ScMnCo4Al2 in R-3m | r²SCAN | calculated band gap 0.00 eV
rubidium molybdenum oxide Rb<sub>3</sub>MoO<sub>4</sub> in P2<sub>1</sub>/c, no. 14 | r2SCAN+U | calculated band gap 1.49 eV
CsCuPTeSe2 in P21/c | an optimally tuned hybrid with spin-orbit coupling | calculated band gap 2.55 eV
magnesium manganese sulfide MgMnS<sub>2</sub> in Pmn2<sub>1</sub>, no. 31 | HSE | calculated band gap 3.72 eV
SnGeS2 in P21/m | HSE | calculated band gap 1.15 eV
MoRe3B4 in P-3m1 | r²SCAN | calculated band gap 0.00 eV
RbZn<sub>2</sub>N<sub>2</sub>O<sub>2</sub>F<sub>7</sub> in C2/m, no. 12 | HSE06+D3 | calculated band gap 3.50 eV
InAlTe<sub>2</sub>I<sub>2</sub> in Pc, no. 7 | HSE | calculated band gap 2.11 eV
CoSbS in Pbca | an optimally tuned hybrid with spin-orbit coupling | calculated band gap 0.76 eV [experiment: band gap = 0.5 eV (pararammelsbergite type, thermal gap, from data above 600 K, resistivity vs temperature)]
yttrium zirconium nitride YZr<sub>2</sub>N<sub>3</sub> in P-3m1, no. 164 | GGA-PBEsol | calculated band gap 0.00 eV
tantalum niobium nitride Ta<sub>3</sub>NbN<sub>4</sub> in P-6m2, no. 187 | HSE | calculated band gap 0.00 eV
titanium vanadium oxide Ti<sub>2</sub>VO<sub>6</sub> in P4<sub>2</sub>/m, no. 84 | r2SCANh | calculated band gap 2.20 eV
Ti<sub>3</sub>GeO<sub>8</sub> in P-4m2, no. 115 | HSE | calculated band gap 3.69 eV
ScPt2Zn in Fm-3m | r²SCAN | calculated band gap 0.00 eV
magnesium manganese oxide Mg<sub>2</sub>Mn<sub>3</sub>O<sub>8</sub> in C2/m, no. 12 | HSE | calculated band gap 3.78 eV
lead titanium tin oxide Pb<sub>7</sub>Ti<sub>4</sub>Sn<sub>3</sub>O<sub>21</sub> in R3, no. 146 | r²SCAN | calculated band gap 2.83 eV
GeSiO<sub>4</sub> in C222<sub>1</sub>, no. 20 | HSE | calculated band gap 6.43 eV
Al<sub>4</sub>O<sub>2</sub>(BO<sub>4</sub>)(BO<sub>3</sub>) in Cmc2<sub>1</sub>, no. 36 | HSE | calculated band gap 6.78 eV
calcium metaborate in P6<sub>3</sub>, no. 173, no spin | r²SCAN | calculated band gap 6.53 eV
NaLiMo2O2Br2F8 in P-1 | HSE | calculated band gap 2.22 eV
BaSbTe3 in P212121 | HSE | calculated band gap 0.86 eV
BaZn5 in P6/mmm | r²SCAN | calculated band gap 0.00 eV
Ag<sub>2</sub>Cu<sub>4</sub>Ta<sub>2</sub>TeSe<sub>7</sub> in Pm, no. 6 | HSE | calculated band gap 2.06 eV
TiNi<sub>2</sub>Zn intermetallic in Fm-3m, no. 225 | r²SCAN | calculated band gap 0.00 eV